First-principles data

SrCaZr2O6 (Imm2) / PBE / energy relative to the P4/mmm structure -95.91 meV/atom
InBNAs (R3m) / PBEsol / lattice constant a 3.455 Å / lattice constant c 17.20 Å / density 6.014 g/cm³ / mean distance to the nearest neighbour 1.834 Å